{"formula": "HCl adsorbed on Si0.5Ge0.5(100), with OH on each dimer's Si and H on its Ge, on alternate sides of the row", "case": "coverage 0.82 per nm², intact", "xc": "r2SCAN+rVV10", "remark": "not checked against measurements; one random arrangement of the alloy", "ΔE_ads (negative means binding) [eV]": -0.49}
{"formula": "gaseous Si(OMe)3(StBu)", "case": "name: (tert-butanethiolato)trimethoxysilane", "xc": "ωB97M-V//ωB97X-D3(BJ)", "remark": "not checked against measurements", "IE_v [eV]": 8.82, "adiabatic ionisation potential (AIP) [eV]": 8.27, "electron affinity (adiabatic, anion in loosely held pieces) [eV]": 0.33, "VDE (fragmented anion, loosely held together) [eV]": 3.40}
{"formula": "amorphous Si3N4 with 4.3×10¹⁴ cm⁻² NH2 and 4.3×10¹⁴ cm⁻² NH", "case": "reaction [C7H5O2]* + MoCl5 → Cl* + [C7H5O2]MoCl4 at a full inhibitor layer of benzoic acid (bound by PhCOOH + NH2* → C7H5O2* + NH3; 4.3 per nm²), less one molecule per cell,, cell footprint 1.16 nm², gas pressure set to 10 Pa", "xc": "transition-state theory on r2SCAN+rVV10", "remark": "not checked against measurements; its edge-sharing tetrahedra may be unusually reactive; one patch of a glass that a learned potential made; the slab has a lower form; with estimated vibrations", "log10 of the net rate per site in s⁻¹ at 250 °C, ignoring competing reactions": -17.5, "log10 of the net rate per site in s⁻¹ at 400 °C, ignoring competing reactions": -14.1, "log10 of the net rate per site in s⁻¹ at 550 °C, ignoring competing reactions": -11.8}
{"formula": "amorphous InGaZnO4", "case": "O atom (bonded to 2 In and 1 Ga; 2.60 Å from the defect) at interstitial H (charge -1; as H on metal; nearest metals In at 1.7 Å, Ga at 1.9 Å, Ga at 2.9 Å, In at 3.4 Å and In at 3.5 Å)", "xc": "r²SCAN", "remark": "not checked against measurements; a learned potential made the glass; usually not the lowest form at this charge; without the cell's charged background, about 0.2 eV higher per unit of positive charge; with the core hole its sign may differ", "initial-state O 1s core-level binding energy shift relative to the O average in the defect-free film [eV]": 0.20, "change in the atom's initial-state O 1s binding energy on introducing the defect [eV]": -0.37}
{"formula": "single N-for-O substitution in amorphous-phase In2O3", "case": "4-fold O site, pre-defect In–O distances 2.09/2.14/2.21/2.27 Å", "xc": "r²SCAN", "remark": "a learned potential made the glass; not checked against measurements, and a related check on crystals missed; a single hole may be bound too weakly; one site in one model", "(+/0) thermodynamic transition level below the conduction band edge [eV]": -0.01, "(0/-) thermodynamic transition level below the conduction band edge [eV]": 0.36, "(+/0) thermodynamic transition level above the valence band edge [eV]": 1.06, "(0/-) thermodynamic transition level above the valence band edge [eV]": 0.69}
{"formula": "ZrO2 (polar orthorhombic, No. 29) doped with Y and Nb on 6.25% and 6.25% of the cation sites respectively", "case": "(001) film, 0% biaxial strain, Zr28Y2Nb2O64 SQS cell, single domain, axis 1 = long axis, axis 3 ∥ P (fluorite reference)", "xc": "r2SCAN+rVV10", "remark": "not checked against measurements", "C44 [GPa]": 85, "C55 [GPa]": 85, "C66 [GPa]": 121}
{"formula": "gas-phase ion-pair formation e⁻ + SiMe2Cl → SiMeCl⁺ + CH3⁻ + e⁻", "xc": "B2GP-PLYP-D3(BJ)//ωB97X-D3(BJ)", "remark": "not checked against measurements", "thermodynamic energy threshold E_thr at 0 K [eV]": 10.91}
{"formula": "gaseous RhH(PF3)4⁺", "case": "doublet, cation of: hydridotetrakis(trifluorophosphine)rhodium", "xc": "ωB97X-D3(BJ)", "∠(P–Rh–P)_max [°]": 156}
{"formula": "amorphous In-Ga-Zn-O (In:Ga:Zn = 1:3:2)", "case": "Ga atom (bonded to 4 O; 3.89 Å from the defect) at an O vacancy holding one H (charge +1; as H on metal; the missing O was bonded to 3 Ga; nearest metals Ga at 1.7 Å, Ga at 2.0 Å, Ga at 2.2 Å, Ga at 3.5 Å and Ga at 3.5 Å)", "xc": "LAK on r2SCAN geometries", "remark": "such values missed their lab check; a learned potential made the glass", "quadrupole interaction constant C_Q of the ⁷¹Ga nucleus [MHz]": 32.8}
{"formula": "CaF2(111)", "case": "ligand transfer F* + Al(CH3)3 → CH3* + AlF(CH3)2, which hands CH3 to a top Ca atom (originally bonded to 7 F), 1.52 nm² cell", "xc": "r2SCAN+rVV10", "remark": "not checked against measurements", "E_ads before reaction (negative = bound) [eV]": -1.60}
{"formula": "a free-standing (011) film of 8 cation layers cut from polar orthorhombic (Pca21) HfO2", "case": "polar axis c, with 3 × (O replaced by 2 F) on each face per 37 Å² cell", "xc": "r2SCAN+rVV10", "remark": "not checked against measurements", "mean bond length of F bound to 2 cations (inside the film) [Å]": 2.13, "mean Bader charge of F bound to 2 cations (inside the film) [e]": -0.79, "mean bond length of F bound to 3 cations (inside the film) [Å]": 2.23, "mean Bader charge of F bound to 3 cations (inside the film) [e]": -0.81}
{"formula": "one Ca atom on free-standing graphene with a divacancy rebuilt as three pentagons and three heptagons", "xc": "rev-vdW-DF2 on r2SCAN+rVV10 geometries", "remark": "the same calculation in r2SCAN+rVV10 missed its lab check", "maximum binding energy over all sites, relative to the free atom (positive = bound) [eV]": 2.85, "saddle-point energy for permeation relative to the free atom [eV]": 5.37, "most favourable site energy, adatom on the perfect sheet taken as zero [eV]": -1.93, "relative energy of the pass-through transition state (zero: adatom on pristine sheet) [eV]": 6.29}
{"formula": "a-SiCN:H (21 at.% H, Si46N32C26H28)", "case": "one triplet O2 molecule", "xc": "transition-state theory on r2SCAN on r2SCAN+rVV10 geometries", "remark": "not checked against measurements; the glass is a bond-switching model; the search can miss sites where the gas takes an electron or reacts; for the intact gas, which may also react with the glass; may be too low, as a cell with no path isn't counted; uncertain by an order of magnitude or more; a real film may be far more permeable; in some cells another electronic state may be lower", "log₁₀[P/(mol m⁻¹ s⁻¹ Pa⁻¹)] for the dilute gas at 25 °C, 3-cell median": -39.9, "log₁₀[P/(mol m⁻¹ s⁻¹ Pa⁻¹)] for the dilute gas at 200 °C, 3-cell median": -30.9, "log₁₀[P/(mol m⁻¹ s⁻¹ Pa⁻¹)] for the dilute gas at 400 °C, 3-cell median": -26.2}
{"formula": "4H-silicon carbide", "sg": "P63mc", "case": "Ag_i center, spin state with total moment 0 μB for defect charge +1 and 1 μB for defect charge 0", "xc": "HISS", "remark": "one charge is never the lowest (negative U); such values missed their lab check", "vertical optical ionization energy, electron to the conduction band, initial charge state 0 [eV]": 1.90, "vertical photoluminescence energy for hole capture at charge 0 [eV]": 1.78}
{"formula": "gas-phase dissociation Ir(allyl)2 → Ir(allyl) + allyl", "xc": "CCSD(T)//ωB97X-D3(BJ)", "remark": "not checked against measurements", "dissociation energy at 0 K [eV]": 3.55}
{"formula": "Mg3In", "sg": "P63/mmc", "case": "structure optimized with r2SCAN", "xc": "LAK", "ballistic conductance per unit area across the (0001) plane [×10¹⁵ S/m²]": 0.738, "ballistic conductance per unit area across the (10-10) plane [×10¹⁵ S/m²]": 0.702, "ballistic conductance per unit area across the (11-20) plane [×10¹⁵ S/m²]": 0.722, "ballistic conductance per unit area across the (10-11) plane [×10¹⁵ S/m²]": 0.743}